Calculated properties

rev-vdW-DF2 gives the band of the bend of OH bonded to Hf and Si (one mode per cell) at the reacting site before the step O-HfBr3* + H → O-HfBr2* + HBr (earlier: HfBr4 binds at O-H and loses Br as HBr) on hydroxylated (101) face of α-cristobalite SiO₂ with 4.9 OH nm⁻² present as single silanols (supercell cross-section 1.6 nm²) (remark: not checked against measurements) an infrared intensity (per cell, field normal to the surface) of 100 km/mol.